Compound	Case	Theory	Remark	Result
a free-standing (111) film of 3 cation layers cut from monoclinic (P21/c) ZrO2	with 4 × (O replaced by 2 F) on each face per 49 Å² cell	r2SCAN+rVV10	not checked against measurements	interlayer relaxation between cation layers 1 and 2 relative to the bulk (numbered from the surface, averaged over both faces) 0.4 %
unsupported 6-cation-layer (001) slab cleaved from ferroelectric o-HfO2 (Pca21)	polarization along c, 1 F⁻ adsorbed on the positive surface and 1 H⁺ on the negative surface per 26 Å² cell	r2SCAN+rVV10	not checked against measurements	interlayer relaxation between cation layers 1 and 2 relative to the bulk (numbered from the positive polar surface) -5.5 %; interlayer relaxation between cation layers 2 and 3 relative to the bulk (numbered from the positive polar surface) -0.8 %; interlayer relaxation between cation layers 3 and 4 relative to the bulk (numbered from the positive polar surface) -0.6 %; interlayer relaxation between cation layers 4 and 5 relative to the bulk (numbered from the positive polar surface) 0.4 %; interlayer relaxation between cation layers 5 and 6 relative to the bulk (numbered from the positive polar surface) -1.3 %